Computed values

Formula; Symmetry; Case; Functional; Remark; Surface formation energy [J m-2]
Ta2ZnO6(001) surface; P4_2/mnm; 4.6 Å thick; HSE06; -; 2.72
La2NBi(100) surface; P4/nmm; 4.8 Å thick; PET-OMat-S (machine-learned potential); -; 0.58
Co2MoTi3Si3(010) surface; Amm2; 5.4 Å thick; PBEsol; -; 2.87
AlWTa2(110) surface; P4/mmm; 7.0 Å thick; HSE06; doubtful: it includes the strain energy of another functional's geometry; 2.54
SnO; P212121; (010) surface, 13.6 Å film; PBEsol; -; 0.54
PtYbGe(010) surface; Pnma; 8.7 Å thick; HSE06; doubtful: it includes the strain energy of another functional's geometry; 1.12
Np2Se5(001) surface; P4_2/nmc; 5.2 Å thick; optB86b-vdW+SOC; doubtful: it includes the strain energy of another functional's geometry; 0.63
Sc4IrBi2; I4/mcm; (100) surface, 11.0 Å film; HSE12; doubtful: it includes the strain energy of another functional's geometry; 1.11
Pb3SeTe2; Immm; (001) surface, 6.7 Å film; WC; doubtful: it includes the strain energy of another functional's geometry; 0.50
SnNiPdZr(110) surface; F-43m; 6.8 Å thick; SevenNet-0 (machine-learned potential); -; 0.94
PbLiCsSe2(100) surface; C2/m; 7.6 Å thick; HSE06; -; 0.03
Mg4PdBi; C2/c; (001) surface, 5.3 Å film; r2SCAN; -; 0.75